N_Si–H complex near the SiO<sub>2</sub>/Si(001) interface (model 3) (0.8 angstroms inside the SiO<sub>2</sub> (amorphous) from interface 1) was studied in HISS (remark: one site in one model; one charge is only metastable; the passivant doesn't stay bonded at the defect; its rebonding leaves an atom further out short of a bond; its depth differs with its charge; the same calculation in HSE06 missed its lab check), where its -1/-2 trap level above the silicon valence band edge equals 2.68 eV.

Within DFT (r2SCAN), H interstitial close to the Si(001)/HfSiO<sub>4</sub> interface (0.6 Å into the Si from interface 1, the upper (001) face of Si against HfSiO4, bonded to 1 O at charge +1, bonded to 2 Hf at charge -1) (remark: one site in one model; one charge is only metastable; its depth differs with its charge; the same calculation in HSE06 missed its lab check) is found to have a +1/0 trap level above the silicon valence band edge of 1.51 eV and a +1/-1 trap level above the silicon valence band edge of 0.85 eV.